bare GaN(10-10), Ta atom (bonded to 5 Cl, and to 2 N of the surface) of intact adsorbed TaCl5, coverage 1.01 per nm² | r2SCAN ΔSCF on r2SCAN+rVV10 geometries (remark: not checked against measurements; partly dissociated, with a bond stretched by over 18%; less sure for a transition metal in a compound) | initial-state part of the Ta 4f7/2 shift (relative to Ta bonded to 5 Cl in gaseous TaCl5) -0.50 eV
otherwise H-covered Si(001)-2×1, band of the antisymmetric C-H stretch of CH3 bonded to Ge (2 modes per cell) at the reacting site after the step SiH3CH3(g) → SiH3* + CH3* (at neighbouring atoms of two dimers in one row (bare Ge and bare Ge)), 2.4 nm² cell | r2SCAN+rVV10 (remark: not checked against measurements; the product may have lower forms) | infrared intensity (per cell, field normal to the surface) 0.4 km/mol
amorphous oxide with a metal composition of In:Ga:Zn = 1:4:1, In atom (bonded to 6 O; 3.27 Å from the defect) at an O vacancy holding two H (charge +2; as one H on metal and a hydroxyl; the missing O was bonded to 1 In, 1 Ga and 2 Zn; nearest metals Zn at 1.9 Å, Zn at 2.0 Å, Ga at 2.2 Å, In at 2.4 Å and Ga at 3.5 Å) | LAK on r2SCAN geometries (remark: such values missed their lab check, which had only other elements; a learned potential made the glass; the structure isn't a minimum in HSE06; the sign means little, as η is near 1) | quadrupole coupling C_Q of ¹¹⁵In 238 MHz
one N atom on a suspended h-BN monolayer with a B-centred tetravacancy (the B and its three nearest neighbours removed), where it lands | rev-vdW-DF2 on r2SCAN+rVV10 geometries (remark: bonds of the sheet break open) | net spin moment 1 μB
the reaction SiH3Cl* → SiH3* + Cl* on Si-terminated NbSi2(10-12) precovered with 7.8 CH3O per nm², 1.53 nm² cell | rev-vdW-DF2 (remark: this method missed its lab check on clean surfaces' barriers; the surface itself rearranges; an adsorbed state may be short-lived; it may split as it lands; the saddle has no imaginary mode on a rigid slab; the layer rearranges into a higher form than its reference, and a lower one may exist; the barrier may be too low, as DFT didn't follow the whole path) | activation barrier from the adsorbed reactant 1.80 eV
β-Ga₂O₃ (010) surface without adsorbates, Cl atom (in Cl4Ta; bonded to Ta, and to Ga of the surface; Cl-Ta 2.71 Å, Cl-surface Ga 2.26 Å) of reacted TaCl5 (split into Cl4Ta (on Ga and O) and Cl (on Ga)), coverage 0.73 per nm² | r2SCAN+rVV10 (remark: the surface is metastable, as it has a lower form; other products may be lower) | height above the adsorbate-free surface's top heavy atom 2.1 Å
m-ZrO₂(1̄11) carrying 2.3 terminal OH/nm², 2.3 bridging OH/nm² and 2.3 H₂O/nm², reaction O-H* + MgCp2 → O-Mg(C5H5)* + CpH (first ligand exchange), 1.33 nm² cell | RPBE//r2SCAN+rVV10 (remark: not checked against measurements) | reaction energy (from the separated reactants to the separated products) -0.59 eV | reaction energy (from the separated reactants to the adsorbed products, before desorption) -0.30 eV | desorption energy of the gaseous product -0.29 eV
a free-standing (110) film of 6 cation layers cut from rutile (P42/mnm) TiO2, 2×1 cell, bare, doped with 2 In for Ti and 1 O vacancy per 38 Å² cell, dopants in the second cation layer | r2SCAN+rVV10 (remark: not checked against measurements) | mean effective coordination number of In 5.5 | mean bond length of In 2.100 Å | mean Bader charge of In 2.00 e | shortest distance from In to In 3.60 Å | shortest distance from In to O vacancy 3.34 Å | mean change in the bond vectors far from the dopants 0.03 Å
ligand-exchange pathway from BCl₂CH₃ + Al(CH₃)₃ to BCl(CH₃)₂ + Al(CH₃)₂Cl in the gas phase | PW6B95-D3(BJ)//ωB97X-D3(BJ) (remark: not checked against measurements) | activation enthalpy at 298 K (from separated reactants, singlet path) -11.7 kJ/mol
4H-SiC, v_Si-S_C pair, 4H polytype, charge -1, spin 1/2, on the hexagonal site of C and the quasi-cubic site of Si, about C1 symmetry, nucleus: C with 4 Si at 1.88 to 1.90 Å, 2.9 Å from the atom with the most spin | r2SCAN on HSE06 geometries | net spin on the atom (in its Voronoi cell) 0.040 electrons
SiO₂(101) (α-cristobalite, 4.9 single silanols/nm²), reaction Ta-O-H* + ZnEt2 → Ta-O-ZnEt* + C2H6 (next cycle's ligand exchange; following O-H* + TaCl5 → O-TaCl4* + HCl and then O-TaCl4* + H2O → O-TaCl3(OH)* + HCl and then O-TaCl3(OH)* + H2O → O-TaCl2(OH)2* + HCl and then O-TaCl2(OH)2* + H2O → O-TaCl(OH)3* + HCl and then O-TaCl(OH)3* + H2O → O-Ta(OH)4* + HCl; the grafted Ta is bonded to one O and one OH of the surface), 1.63 nm² cell | transition-state theory on rev-vdW-DF2//r2SCAN+rVV10 (remark: r2SCAN+rVV10 missed its lab check on barriers) | log10 of the rate constant of crossing the barrier in s⁻¹ (from the adsorbed state, 400 °C) 11.0
H-terminated Ge(111) (one H per surface Ge atom), etch step (*Ge)GeH2Cl + HCl(g) → *GeH + GeH2Cl2(g) (HCl breaking the last Ge-Ge back bond), 1.25 nm² cell | HSE06-D3(BJ)//r2SCAN+rVV10 (remark: its k-points omit Γ, so the gap may be too wide) | lowest unoccupied level of the slab (after the step, with any gaseous product gone, relative to vacuum) -3.05 eV
Rh(cyclo[CCH2CH2CHCHCH2CH2CH]) adsorbed on Rh(211) precovered with 15.0 O per nm², 1.07 nm² cell | r2SCAN+rVV10//rev-vdW-DF2 (remark: the same calculation in rev-vdW-DF2 missed its lab check on clean surfaces; the surface itself rearranges; the search may have missed a lower arrangement of the layer; the clean surface was searched harder than the layer; the slab's lower magnetic state isn't used) | change in adsorption energy from the clean surface (positive if weaker) 1.62 eV
Mo(110)-(2×1)-O, 0.5 ML O in threefold hollow sites, one impact of a neutral 15 eV Ar atom, incident along the normal, aimed at a point 0.1 Å from the highest Mo atom, on a line that passes 1.77 Å from O 1.1 Å above the top and 1.78 Å from O 1.1 Å above the top, slab at 0 K, depths below the host's highest atom, negative above it | r2SCAN molecular dynamics (remark: one trajectory, not a mean) | depth of the projectile (at 1.3 fs) -4.21 Å | depth of the projectile (at 8.9 fs) -3.56 Å | depth of the projectile (at 16.6 fs) -2.91 Å | depth of the projectile (at 24.7 fs) -2.26 Å | depth of the projectile (at 36.3 fs) -1.63 Å | depth of the projectile (at 51.4 fs) -1.91 Å
Hf in P6₃/mmc, in tension along [10-10], other stresses relaxed | r²SCAN (remark: past the first instability in r2SCAN) | strain energy (at 7.5% tensile strain) 52.4 meV/atom | strain energy (at 10% tensile strain) 86.8 meV/atom | strain energy (at 12.5% tensile strain) 124.3 meV/atom | strain energy (at 15% tensile strain) 163.6 meV/atom | strain energy (at 17.5% tensile strain) 204.5 meV/atom | strain energy (at 20% tensile strain) 246.5 meV/atom
amorphous HfAl2O5, reaction Hf-O + NH3 → Hf-NH2 + H-O of one molecule with one Hf-O bond, at one 3.89 Å bond picked for a low transition state, with the attacked Hf bonded to 6 O, and the leaving O to 1 Al and 2 Hf at angles of 64°, 67° and 134° to the bond | r2SCAN+rVV10 (remark: this method missed its lab check on reaction energies; a learned potential made the glass; other bonds change too; the search is unsure in glasses with a metal; the attacked bond doesn't fully break; counted from a lower form of the glass) | free energy of reaction (each gas at 1 bar, 25 °C) 0.14 eV | free energy of reaction (each gas at 1 bar, 400 °C) 0.80 eV | free energy of reaction (each gas at 1 bar, 900 °C) 1.63 eV